Computed values

1. monoclinic GaIn$_{3}$P$_{3}$Sb [Pm]: PET-OMAD-S (machine-learned potential) formation energy from the elements -0.15 eV per atom